DFT results

Compound, System, Theory, Remark, "Zr 3d5/2 binding energy (referenced to the vacuum level of the adsorbate-free surface, calibrated to one measured line) [eV]"
hydroxylated monoclinic ZrO2(-111) surface (4.5 bridging OH/nm²), "surface Zr atom (bonded to 6 O, and to O of the adsorbate; 1.2 Å below the adsorbate-free surface's top heavy atom) beside intact adsorbed benzaldehyde, areal coverage of 0.75 per square nanometer", PBEsol ΔSCF on r²SCAN+rVV10 geometries, "its lab check passed, but had no case like this; its calibration, in a metal, may not carry over; a bond of the surface opens; less sure for a transition metal in a compound", 185.95